Calculated properties

a-In–Ga–Zn–O with cation ratio In:Ga:Zn = 2:1:3, O atom (bonded to 1 In and 3 Zn; 2.54 Å from the defect) at an O vacancy holding one H (charge +1; as H on metal; the missing O was bonded to 2 In and 2 Zn; nearest metals Zn at 1.8 Å, In at 2.0 Å, In at 2.5 Å, Zn at 2.7 Å and In at 3.5 Å); DFT (r2SCAN) (remark: not checked against measurements; a learned potential made the glass; without the cell's charged background, about 0.2 eV higher per unit of positive charge; with the core hole its sign may differ); initial-state oxygen 1s core-electron binding energy minus its mean value in the film without defects: 0.75 eV; initial-state O 1s core-level binding energy shift relative to the same atom in the defect-free structure: 0.39 eV
gallium zinc oxide (amorphous, 5 Ga per 1 Zn), O atom (bonded to 1 Ga and 2 Zn; to 2 Ga and 1 Zn without the defect; 3.64 Å from the defect) at interstitial H (charge +1; as a hydroxyl; nearest metals Ga at 2.4 Å, Zn at 2.5 Å, Ga at 3.0 Å, Ga at 3.1 Å and Ga at 3.2 Å); DFT (r2SCAN) (remark: not checked against measurements; a learned potential made the glass; without the cell's charged background, about 0.2 eV higher per unit of positive charge; with the core hole its sign may differ); initial-state oxygen 1s core-electron binding energy minus its mean value in the film without defects: -0.44 eV; initial-state O 1s core-level binding energy shift relative to the same atom in the defect-free structure: -0.50 eV
amorphous In-Ga oxide (In:Ga = 1:1), O atom (bonded to 1 In and 2 Ga; 3.89 Å from the defect) at interstitial H (charge +1; as a hydroxyl; nearest metals Ga at 2.5 Å, In at 2.6 Å, In at 2.9 Å, Ga at 3.1 Å and Ga at 3.2 Å); DFT (r2SCAN) (remark: not checked against measurements; a learned potential made the glass; without the cell's charged background, about 0.2 eV higher per unit of positive charge; with the core hole its sign may differ); initial-state oxygen 1s core-electron binding energy minus its mean value in the film without defects: 0.42 eV; initial-state O 1s core-level binding energy shift relative to the same atom in the defect-free structure: 0.18 eV
amorphous InGaZnO4 (cooled at 3 K/ps), O atom (bonded to 2 In and 1 Zn; 3.84 Å from the defect) at an O vacancy holding one H (charge -1; as H on metal; the missing O was bonded to 3 Ga; nearest metals Ga at 1.7 Å, Ga at 2.0 Å, Ga at 2.2 Å, Ga at 3.0 Å and Zn at 3.3 Å); DFT (r2SCAN) (remark: not checked against measurements; a learned potential made the glass; metals trap two of the electrons, and in HSE06 such forms are almost never as stable as charge +1; without the cell's charged background, about 0.2 eV higher per unit of positive charge; with the core hole its sign may differ); initial-state oxygen 1s core-electron binding energy minus its mean value in the film without defects: -0.14 eV; initial-state O 1s core-level binding energy shift relative to the same atom in the defect-free structure: 0.09 eV
indium zinc oxide (amorphous, 1 In per 2 Zn), O atom (bonded to 4 Zn; 3.29 Å from the defect) at an O vacancy (charge 0; the missing O was bonded to 1 In and 3 Zn; nearest metals Zn at 1.7 Å, Zn at 1.8 Å, In at 2.2 Å, Zn at 2.7 Å and In at 3.0 Å); DFT (r2SCAN) (remark: not checked against measurements; a learned potential made the glass; it may ionize in a larger cell; includes a lasting rearrangement of the glass; with the core hole its sign may differ); initial-state oxygen 1s core-electron binding energy minus its mean value in the film without defects: 0.27 eV; initial-state O 1s core-level binding energy shift relative to the same atom in the defect-free structure: -0.02 eV
indium zinc oxide (amorphous, 5 In per 1 Zn), O atom (bonded to 4 In; 3.52 Å from the defect) at an O vacancy holding one H (charge -1; as H on metal; the missing O was bonded to 3 In; nearest metals In at 1.7 Å, In at 1.9 Å, In at 2.3 Å, Zn at 3.0 Å and In at 3.8 Å); DFT (r2SCAN) (remark: not checked against measurements; a learned potential made the glass; it may ionize in a larger cell; metals trap two of the electrons, and in HSE06 such forms are almost never as stable as charge +1; without the cell's charged background, about 0.2 eV higher per unit of positive charge; with the core hole its sign may differ); initial-state oxygen 1s core-electron binding energy minus its mean value in the film without defects: 0.05 eV; initial-state O 1s core-level binding energy shift relative to the same atom in the defect-free structure: 0.03 eV
non-crystalline Ga2O3, O atom (bonded to 3 Ga; 2.70 Å from the defect) at an O vacancy holding one H (charge +1; as H on metal; the missing O was bonded to 3 Ga; nearest metals Ga at 1.8 Å, Ga at 2.2 Å, Ga at 2.3 Å, Ga at 3.1 Å and Ga at 3.6 Å); DFT (r2SCAN) (remark: not checked against measurements; a learned potential made the glass; without the cell's charged background, about 0.2 eV higher per unit of positive charge; with the core hole its sign may differ); initial-state oxygen 1s core-electron binding energy minus its mean value in the film without defects: -0.27 eV; initial-state O 1s core-level binding energy shift relative to the same atom in the defect-free structure: -0.13 eV
amorphous In-Ga-Zn oxide (In:Ga:Zn = 2:3:1), O atom (bonded to 2 In and 2 Ga; to 1 In and 2 Ga without the defect; 3.08 Å from the defect) at an O vacancy holding one H (charge +1; as H on metal; the missing O was bonded to 2 Ga and 1 Zn; nearest metals Ga at 1.7 Å, Zn at 2.2 Å, Ga at 2.2 Å, Zn at 2.8 Å and Ga at 3.2 Å); DFT (r2SCAN) (remark: not checked against measurements; a learned potential made the glass; includes a lasting rearrangement of the glass; without the cell's charged background, about 0.2 eV higher per unit of positive charge; with the core hole its sign may differ); initial-state oxygen 1s core-electron binding energy minus its mean value in the film without defects: 0.36 eV; initial-state O 1s core-level binding energy shift relative to the same atom in the defect-free structure: 0.29 eV
a-In–Ga–Zn–O with cation ratio In:Ga:Zn = 4:1:1, O atom (bonded to 4 In; 3.04 Å from the defect) at an O vacancy (charge 0; the missing O was bonded to 4 In; nearest metals In at 1.8 Å, In at 2.1 Å, In at 2.2 Å, In at 2.8 Å and In at 3.5 Å); DFT (r2SCAN) (remark: not checked against measurements; a learned potential made the glass; includes a lasting rearrangement of the glass; with the core hole its sign may differ); initial-state oxygen 1s core-electron binding energy minus its mean value in the film without defects: 0.18 eV; initial-state O 1s core-level binding energy shift relative to the same atom in the defect-free structure: 0.18 eV
gallium zinc oxide (amorphous, 1 Ga per 1 Zn), O atom (bonded to 2 Ga and 2 Zn; 3.57 Å from the defect) at an O vacancy holding two H (charge +2; as one H on metal and a hydroxyl; the missing O was bonded to 2 Ga and 1 Zn; nearest metals Ga at 1.5 Å, Zn at 2.4 Å, Ga at 2.5 Å, Zn at 3.1 Å and Zn at 3.3 Å); DFT (r2SCAN) (remark: not checked against measurements; a learned potential made the glass; without the cell's charged background, about 0.2 eV higher per unit of positive charge; with the core hole its sign may differ); initial-state oxygen 1s core-electron binding energy minus its mean value in the film without defects: 0.41 eV; initial-state O 1s core-level binding energy shift relative to the same atom in the defect-free structure: 0.05 eV
a-In–Ga–Zn–O with cation ratio In:Ga:Zn = 1:4:1, O atom (bonded to 2 In and 2 Zn; to 2 In and 1 Zn without the defect; 3.11 Å from the defect) at an O vacancy (charge +2; the missing O was bonded to 1 Ga and 2 Zn; nearest metals Ga at 2.2 Å, Zn at 2.4 Å, Zn at 2.6 Å, Ga at 3.2 Å and Ga at 3.5 Å); DFT (r2SCAN) (remark: not checked against measurements; a learned potential made the glass; includes a lasting rearrangement of the glass; without the cell's charged background, about 0.2 eV higher per unit of positive charge; with the core hole its sign may differ); initial-state oxygen 1s core-electron binding energy minus its mean value in the film without defects: 0.04 eV; initial-state O 1s core-level binding energy shift relative to the same atom in the defect-free structure: 0.41 eV
indium gallium oxide (amorphous, 1 In per 5 Ga), O atom (bonded to 1 In and 2 Ga; 2.97 Å from the defect) at interstitial H (charge -1; as a hydroxyl; nearest metals Ga at 2.4 Å, Ga at 2.5 Å, Ga at 2.5 Å, Ga at 2.7 Å and Ga at 2.8 Å); DFT (r2SCAN) (remark: not checked against measurements; a learned potential made the glass; metals trap two of the electrons, and in HSE06 such forms are almost never as stable as charge +1; without the cell's charged background, about 0.2 eV higher per unit of positive charge; with the core hole its sign may differ); initial-state oxygen 1s core-electron binding energy minus its mean value in the film without defects: -0.24 eV; initial-state O 1s core-level binding energy shift relative to the same atom in the defect-free structure: -0.56 eV
gallium zinc oxide (amorphous, 1 Ga per 5 Zn), O atom (bonded to 1 Ga and 2 Zn; 2.96 Å from the defect) at an O vacancy holding one H (charge +1; as H on metal; the missing O was bonded to 1 Ga and 3 Zn; nearest metals Ga at 1.7 Å, Zn at 2.0 Å, Zn at 2.3 Å, Zn at 2.4 Å and Zn at 3.4 Å); DFT (r2SCAN) (remark: not checked against measurements; a learned potential made the glass; without the cell's charged background, about 0.2 eV higher per unit of positive charge; with the core hole its sign may differ); initial-state oxygen 1s core-electron binding energy minus its mean value in the film without defects: -0.30 eV; initial-state O 1s core-level binding energy shift relative to the same atom in the defect-free structure: 0.20 eV
indium zinc oxide (amorphous, 2 In per 1 Zn), O atom (bonded to 2 In and 2 Zn; 2.46 Å from the defect) at interstitial H (charge -1; as H on metal; nearest metals In at 1.8 Å, In at 2.1 Å, In at 2.4 Å, Zn at 3.0 Å and Zn at 3.1 Å); DFT (r2SCAN) (remark: not checked against measurements; a learned potential made the glass; usually not the lowest form at this charge; without the cell's charged background, about 0.2 eV higher per unit of positive charge; with the core hole its sign may differ); initial-state oxygen 1s core-electron binding energy minus its mean value in the film without defects: -0.35 eV; initial-state O 1s core-level binding energy shift relative to the same atom in the defect-free structure: -0.26 eV
gallium zinc oxide (amorphous, 2 Ga per 1 Zn), O atom (bonded to 2 Ga and 2 Zn; to 2 Ga and 1 Zn without the defect; 2.64 Å from the defect) at interstitial H (charge -1; as H on metal; nearest metals Ga at 1.6 Å, Ga at 2.5 Å, Zn at 2.6 Å, Ga at 2.9 Å and Ga at 3.1 Å); DFT (r2SCAN) (remark: not checked against measurements; a learned potential made the glass; usually not the lowest form at this charge; without the cell's charged background, about 0.2 eV higher per unit of positive charge; with the core hole its sign may differ); initial-state oxygen 1s core-electron binding energy minus its mean value in the film without defects: -0.52 eV; initial-state O 1s core-level binding energy shift relative to the same atom in the defect-free structure: -0.33 eV
indium zinc oxide (amorphous, 1 In per 3 Zn), O atom (bonded to 2 In and 2 Zn; 3.86 Å from the defect) at an O vacancy (charge +2; the missing O was bonded to 1 In and 3 Zn; nearest metals Zn at 2.1 Å, Zn at 2.1 Å, In at 2.5 Å, Zn at 2.8 Å and In at 3.3 Å); DFT (r2SCAN) (remark: not checked against measurements; a learned potential made the glass; without the cell's charged background, about 0.2 eV higher per unit of positive charge; with the core hole its sign may differ); initial-state oxygen 1s core-electron binding energy minus its mean value in the film without defects: 0.05 eV; initial-state O 1s core-level binding energy shift relative to the same atom in the defect-free structure: -0.05 eV
a-In–Ga–Zn–O with cation ratio In:Ga:Zn = 10:1:1, O atom (bonded to 4 In; 3.28 Å from the defect) at interstitial H (charge -1; as H on metal; nearest metals Ga at 1.6 Å, In at 2.9 Å, In at 3.1 Å, Zn at 3.2 Å and In at 3.3 Å); DFT (r2SCAN) (remark: not checked against measurements; a learned potential made the glass; the structure isn't a minimum in HSE06; usually not the lowest form at this charge; without the cell's charged background, about 0.2 eV higher per unit of positive charge; with the core hole its sign may differ); initial-state oxygen 1s core-electron binding energy minus its mean value in the film without defects: 0.68 eV; initial-state O 1s core-level binding energy shift relative to the same atom in the defect-free structure: 0.04 eV
indium zinc oxide (amorphous, 1 In per 1 Zn), O atom (bonded to 4 In; 2.46 Å from the defect) at an O vacancy with one H 3.4 Å away (charge -1; as H on metal; the missing O was bonded to 3 In and 1 Zn; the metals nearest to the vacant site are Zn at 1.6 Å, In at 1.9 Å, In at 1.9 Å, In at 2.8 Å and In at 3.4 Å); DFT (r2SCAN) (remark: not checked against measurements; a learned potential made the glass; it may ionize in a larger cell; metals trap two of the electrons, and in HSE06 such forms are almost never as stable as charge +1; without the cell's charged background, about 0.2 eV higher per unit of positive charge; with the core hole its sign may differ); initial-state oxygen 1s core-electron binding energy minus its mean value in the film without defects: 0.13 eV; initial-state O 1s core-level binding energy shift relative to the same atom in the defect-free structure: -0.12 eV
a-In–Ga–Zn–O with cation ratio In:Ga:Zn = 2:1:2, O atom (bonded to 2 In and 1 Ga; 3.50 Å from the defect) at interstitial H (charge +1; as a hydroxyl; nearest metals In at 2.5 Å, In at 2.5 Å, In at 2.7 Å, Zn at 3.0 Å and In at 3.3 Å); DFT (r2SCAN) (remark: not checked against measurements; a learned potential made the glass; without the cell's charged background, about 0.2 eV higher per unit of positive charge; with the core hole its sign may differ); initial-state oxygen 1s core-electron binding energy minus its mean value in the film without defects: 0.44 eV; initial-state O 1s core-level binding energy shift relative to the same atom in the defect-free structure: -0.08 eV
a-In–Ga–Zn–O with cation ratio In:Ga:Zn = 5:1:3, O atom (bonded to 4 In and 1 Zn; 3.44 Å from the defect) at two interstitial H from a split H2 (charge 0; as one H on metal and a hydroxyl; the metals nearest to either H are Zn at 1.7 Å, Zn at 2.0 Å, In at 2.5 Å, In at 2.6 Å and In at 2.6 Å); DFT (r2SCAN) (remark: not checked against measurements; a learned potential made the glass; with the core hole its sign may differ); initial-state oxygen 1s core-electron binding energy minus its mean value in the film without defects: -0.04 eV; initial-state O 1s core-level binding energy shift relative to the same atom in the defect-free structure: 0.16 eV
indium zinc oxide (amorphous, 1 In per 5 Zn), O atom (bonded to 2 In and 2 Zn; 2.91 Å from the defect) at interstitial H (charge -1; as H on metal; nearest metals In at 1.8 Å, Zn at 2.7 Å, In at 2.8 Å, Zn at 2.9 Å and Zn at 2.9 Å); DFT (r2SCAN) (remark: not checked against measurements; a learned potential made the glass; usually not the lowest form at this charge; includes a lasting rearrangement of the glass; without the cell's charged background, about 0.2 eV higher per unit of positive charge; with the core hole its sign may differ); initial-state oxygen 1s core-electron binding energy minus its mean value in the film without defects: 0.11 eV; initial-state O 1s core-level binding energy shift relative to the same atom in the defect-free structure: -0.07 eV
gallium zinc oxide (amorphous, 1 Ga per 2 Zn), O atom (bonded to 2 Ga and 2 Zn; to 1 Ga and 3 Zn without the defect; 3.72 Å from the defect) at an O vacancy (charge +2; the missing O was bonded to 1 Ga and 3 Zn; nearest metals Zn at 2.1 Å, Zn at 2.3 Å, Zn at 2.5 Å, Ga at 3.1 Å and Zn at 3.3 Å); DFT (r2SCAN) (remark: not checked against measurements; a learned potential made the glass; includes a lasting rearrangement of the glass; without the cell's charged background, about 0.2 eV higher per unit of positive charge; with the core hole its sign may differ); initial-state oxygen 1s core-electron binding energy minus its mean value in the film without defects: 0.06 eV; initial-state O 1s core-level binding energy shift relative to the same atom in the defect-free structure: 0.02 eV
indium gallium oxide (amorphous, 3 In per 1 Ga), O atom (bonded to 3 In and 1 Ga; 3.35 Å from the defect) at an O vacancy (charge +2; the missing O was bonded to 2 In and 1 Ga; nearest metals In at 2.3 Å, Ga at 2.3 Å, In at 2.4 Å, Ga at 3.2 Å and In at 3.4 Å); DFT (r2SCAN) (remark: not checked against measurements; a learned potential made the glass; includes a lasting rearrangement of the glass; without the cell's charged background, about 0.2 eV higher per unit of positive charge; with the core hole its sign may differ); initial-state oxygen 1s core-electron binding energy minus its mean value in the film without defects: 0.20 eV; initial-state O 1s core-level binding energy shift relative to the same atom in the defect-free structure: 0.22 eV
a-In–Ga–Zn–O with cation ratio In:Ga:Zn = 1:3:6, O atom (bonded to 2 In and 1 Zn; 1.66 Å from the defect) at interstitial H (charge +1; as a hydroxyl; nearest metals Zn at 2.3 Å, Zn at 2.4 Å, Zn at 2.8 Å, Zn at 2.9 Å and In at 2.9 Å); DFT (r2SCAN) (remark: not checked against measurements; a learned potential made the glass; without the cell's charged background, about 0.2 eV higher per unit of positive charge; with the core hole its sign may differ); initial-state oxygen 1s core-electron binding energy minus its mean value in the film without defects: 0.19 eV; initial-state O 1s core-level binding energy shift relative to the same atom in the defect-free structure: 0.37 eV
a-In–Ga–Zn–O with cation ratio In:Ga:Zn = 3:1:1, O atom (bonded to 1 In and 2 Ga; 3.94 Å from the defect) at an O vacancy holding one H (charge +1; as H on metal; the missing O was bonded to 1 In and 2 Ga; nearest metals Ga at 1.9 Å, Ga at 2.2 Å, In at 2.8 Å, In at 3.4 Å and In at 3.5 Å); DFT (r2SCAN) (remark: not checked against measurements; a learned potential made the glass; without the cell's charged background, about 0.2 eV higher per unit of positive charge; with the core hole its sign may differ); initial-state oxygen 1s core-electron binding energy minus its mean value in the film without defects: -0.40 eV; initial-state O 1s core-level binding energy shift relative to the same atom in the defect-free structure: 0.15 eV
amorphous In-Ga-Zn oxide (In:Ga:Zn = 3:1:2), O atom (neighbours Ga at 1.98 Å (which has 4 O), Zn at 2.11 Å (4 O), In at 2.12 Å (5 O), Ga at 2.22 Å (5 O); 2.39 Å from the defect) at an O vacancy (charge 0; the missing O was bonded to 3 In and 1 Ga; nearest metals In at 1.5 Å, Ga at 1.8 Å, In at 2.3 Å, In at 2.4 Å and Zn at 3.0 Å); DFT (r2SCAN) (remark: not checked against measurements; a learned potential made the glass; it may ionize in a larger cell; with the core hole its sign may differ); initial-state oxygen 1s core-electron binding energy minus its mean value in the film without defects: 0.35 eV; initial-state O 1s core-level binding energy shift relative to the same atom in the defect-free structure: 0.46 eV
non-crystalline In2O3, O atom (bonded to 3 In; 3.61 Å from the defect) at two interstitial H from a split H2 (charge 0; as one H on metal and a hydroxyl; the metals nearest to either H are In at 1.9 Å, In at 2.1 Å, In at 2.6 Å, In at 2.6 Å and In at 3.1 Å); DFT (r2SCAN) (remark: not checked against measurements; a learned potential made the glass; includes a lasting rearrangement of the glass; with the core hole its sign may differ); initial-state oxygen 1s core-electron binding energy minus its mean value in the film without defects: -0.46 eV; initial-state O 1s core-level binding energy shift relative to the same atom in the defect-free structure: -0.15 eV
a-In–Ga–Zn–O with cation ratio In:Ga:Zn = 3:2:1, O atom (bonded to 1 In, 2 Ga and 1 Zn; 3.16 Å from the defect) at interstitial H (charge -1; as H on metal; nearest metals In at 1.8 Å, In at 2.2 Å, Zn at 2.8 Å, In at 3.2 Å and Ga at 3.4 Å); DFT (r2SCAN) (remark: not checked against measurements; a learned potential made the glass; usually not the lowest form at this charge; without the cell's charged background, about 0.2 eV higher per unit of positive charge; with the core hole its sign may differ); initial-state oxygen 1s core-electron binding energy minus its mean value in the film without defects: 0.12 eV; initial-state O 1s core-level binding energy shift relative to the same atom in the defect-free structure: -0.18 eV
a-In–Ga–Zn–O with cation ratio In:Ga:Zn = 1:2:1, O atom (bonded to 1 In, 1 Ga and 1 Zn; 3.05 Å from the defect) at an O vacancy (charge +2; the missing O was bonded to 1 In and 2 Ga; nearest metals Ga at 2.0 Å, In at 2.4 Å, Ga at 3.0 Å, Ga at 3.1 Å and Ga at 3.2 Å); DFT (r2SCAN) (remark: not checked against measurements; a learned potential made the glass; without the cell's charged background, about 0.2 eV higher per unit of positive charge; with the core hole its sign may differ); initial-state oxygen 1s core-electron binding energy minus its mean value in the film without defects: 0.11 eV; initial-state O 1s core-level binding energy shift relative to the same atom in the defect-free structure: 0.21 eV
amorphous In-Ga oxide (In:Ga = 1:2), O atom (bonded to 1 In and 2 Ga; 3.66 Å from the defect) at an O vacancy (charge +2; the missing O was bonded to 3 Ga; nearest metals Ga at 1.8 Å, Ga at 2.1 Å, Ga at 2.8 Å, In at 3.1 Å and Ga at 3.5 Å); DFT (r2SCAN) (remark: not checked against measurements; a learned potential made the glass; without the cell's charged background, about 0.2 eV higher per unit of positive charge; with the core hole its sign may differ); initial-state oxygen 1s core-electron binding energy minus its mean value in the film without defects: -0.75 eV; initial-state O 1s core-level binding energy shift relative to the same atom in the defect-free structure: -0.14 eV
a-In–Ga–Zn–O with cation ratio In:Ga:Zn = 1:1:4, O atom (bonded to 1 In and 3 Zn; 3.86 Å from the defect) at interstitial H (charge +1; as a hydroxyl; nearest metals Zn at 2.4 Å, Zn at 2.5 Å, Zn at 2.5 Å, Zn at 2.7 Å and In at 3.2 Å); DFT (r2SCAN) (remark: not checked against measurements; a learned potential made the glass; without the cell's charged background, about 0.2 eV higher per unit of positive charge; with the core hole its sign may differ); initial-state oxygen 1s core-electron binding energy minus its mean value in the film without defects: 0.43 eV; initial-state O 1s core-level binding energy shift relative to the same atom in the defect-free structure: 0.02 eV
a-In–Ga–Zn–O with cation ratio In:Ga:Zn = 1:1:2, O atom (bonded to 1 In, 1 Ga and 1 Zn; 3.37 Å from the defect) at an O vacancy (charge +2; the missing O was bonded to 1 Ga and 2 Zn; nearest metals Zn at 2.4 Å, Zn at 2.5 Å, Ga at 3.0 Å, Zn at 3.1 Å and Ga at 3.3 Å); DFT (r2SCAN) (remark: not checked against measurements; a learned potential made the glass; without the cell's charged background, about 0.2 eV higher per unit of positive charge; with the core hole its sign may differ); initial-state oxygen 1s core-electron binding energy minus its mean value in the film without defects: -0.15 eV; initial-state O 1s core-level binding energy shift relative to the same atom in the defect-free structure: -0.37 eV